First-principles data

## Nb2C (0001) surface in P-3m1, terminated by Nb over C
r²SCAN results
WF: 4.62 eV

## MgZr2Ti (001) surface in P4/mmm, terminated by Zr over Ti
r²SCAN results
WF: 3.92 eV

## L12 NiPt3 (110) surface in Pm-3m, terminated by NiPt over 2 Pt
r²SCAN results
WF: 4.85 eV

## BaCu2As2 (101) surface in I4/mmm, terminated by As over Cu
r²SCAN results
WF: 4.47 eV

## CaRu2Al10 (111) surface in Cmcm, terminated by 0.5 Ca (out of CaAl) over 2 Al, Al, Al, 2 Al, Al, Al, 2 Ru, Al, Al, 2 Al, Al, Al, 2 Al, CaAl and Al
r²SCAN results
WF: 3.81 eV

## antiperovskite Sc3AlC (100) surface in Pm-3m, terminated by ScAl over Sc2C
r²SCAN results
WF: 3.30 eV

## Zr2NiAs2 (0001) surface in P63/mmc, terminated by a half layer of Zr over NiAs
r²SCAN results
WF: 3.10 eV

## SrAlGe (10-11) surface in P-6m2, terminated by Al over Sr
r²SCAN results
WF: 3.49 eV

## As4Se2S3 (11-1) surface in C2/c, terminated by Se over As
r²SCAN+rVV10 results
WF: 5.37 eV

## SrRuO3 (20-1) surface in Cm, terminated by SrO over 2 O
r²SCAN results
WF: 3.75 eV
expt.: SrRuO3 (perovskite, Pnma): work function = 5.2 eV

## Sc3Ru3As2P (11-21) surface in P-62m, terminated by RuP over Sc
r²SCAN results
WF: 4.15 eV

## Ru2FeAl (100) surface in Fm-3m, terminated by 2 Ru over FeAl
r²SCAN results
WF: 4.28 eV

## RhAu2Zn3 (100) surface in P4/mmm, terminated by 3 Zn over RhAu2
r²SCAN results
WF: 3.52 eV

## LaMnCuGe2 (001) surface in I-4m2, terminated by a half layer of La over Ge
r²SCAN results
WF: 2.46 eV

## Pd3B (10-11) surface in P6322, terminated by Pd over Pd and B
r²SCAN results
WF: 4.81 eV

## MgCo6AsP3 (011) surface in Amm2, terminated by Mg over 2 Co
r²SCAN results
WF: 3.79 eV

## Nb4AlC3 (10-11) surface in P63/mmc, terminated by Al (out of NbAl) over Nb (out of NbAl), Nb, C (out of NbC) and Nb
r²SCAN results
WF: 4.30 eV

## La3AgZn2 in P4/mmm, (100) surface, ending in AgZn2 over 3 La
r²SCAN results
WF: 4.03 eV

## YWC2 (101) surface in Pnma, terminated by Y over C and Y
r²SCAN results
WF: 2.70 eV

## Ba4Mo3O10 (101) surface in I4/mmm, terminated by O over Ba, O, Ba and O
r²SCAN results
WF: 1.47 eV

## LaAu (210) surface in Pnma, terminated by Au over La
r²SCAN results
WF: 2.94 eV

## ZrIn (001) surface in P4/mmm, terminated by In over Zr
r²SCAN results
WF: 4.01 eV

## VPt8 (110) surface in I4/mmm, terminated by 3 Pt over VPt2
r²SCAN results
WF: 5.44 eV

## YRhSn (10-10) surface in P-62m, terminated by a half layer of YRhSn over Sn
r²SCAN results
WF: 3.79 eV